Crystal & Space group & System & Functional & Remark & Result \\
\hline
trigonal PtRuBaO6 & P312 & - & PBEsol & - & elastic constant C13 59.18 GPa; elastic constant C33 98.16 GPa; elastic constant C44 31.17 GPa; largest spin moment on one atom 1.054 μB; Poisson's ratio (Hill average) 0.346; longitudinal speed of sound in a polycrystal 4.600 km/s \\
orthorhombic ZnSc4S2 & Cmcm & point defect V_Zn^0, calculated in a cell of 28 atoms & r2SCAN & - & density of states within about 0.4 eV of the Fermi level 0.659 states/eV per atom \\
monoclinic Ga3In2Sc2N7 & Cm & - & HSE06 & - & mean distance from Ga to its 6 nearest neighbours 2.184 Å \\
tetragonal InAg2MgBa & I-4m2 & point defect Cs_Ba, 1 in every 5 substituted & PBEsol & - & substitution energy 1.69 eV \\
tetragonal Pd5YSi & P4/mmm & point defect Au_Pd (12-fold site), 1 in every 20 substituted & PBEsol & - & density of states within about 0.4 eV of the Fermi level 0.180 states/eV per atom \\
monoclinic Mg2SeTe & Cm & point defect In_Mg (site 4 of 4), 1 in every 16 substituted & GAM & doubtful: it includes the strain energy of another functional's geometry & substitution energy 1.42 eV \\
AuAg4In & C2/m & (100) surface, 13.0 Å film & r2SCAN & - & surface energy 0.94 J/m2 \\
trigonal TlPbCsBr6 & P312 & (11-20) slab, 15.1 Å thick film & r2SCAN+rVV10 & doubtful: it includes the strain energy of another functional's geometry & surface energy 0.11 J/m2 \\